Calculated properties

Within HSE06, C13H8CuN7S (P2_1/m, #11) is found to have a calculated minimum direct energy gap of 1.35 eV and a bandgap calculated with spin–orbit coupling (SOC) of 1.35 eV.